{"compound": "intermetallic V5Ga", "space_group": "Cmmm, #65", "method": "r2SCAN", "remark": "The state that began with all its spins parallel has lost its moments, and lies 30 meV per spin above this order in r2SCAN, which is far less than parallel spins do in the model. So its spins don't follow the model, and none of these values can be relied on", "Néel point [K]": 594, "T_ord (mean field) [K]": 761, "Curie-Weiss temperature θCW [K]": -416}
{"compound": "yttrium cobalt ruthenium oxide (Y2CoRuO6)", "space_group": "P21/c, #14", "method": "r2SCAN", "Néel point [K]": 86, "T_ord (mean field) [K]": 166, "Curie-Weiss temperature θCW [K]": -6.5, "magnon bandwidth [meV]": 64, "maximum magnon velocity [km s⁻¹]": 11, "minimum spin-wave velocity [km s⁻¹]": 4.0}
{"compound": "bismuth manganese oxide (Bi3MnO7)", "space_group": "Pm, #6", "method": "r2SCAN", "Néel point [K]": 43, "T_ord (mean field) [K]": 67, "Curie-Weiss temperature θCW [K]": -4.7, "magnon bandwidth [meV]": 17}
{"compound": "Y2Cu2O5", "space_group": "Pnma", "method": "r2SCAN", "Néel point [K]": 44, "magnon bandwidth [meV]": 141, "maximum magnon velocity [km s⁻¹]": 31}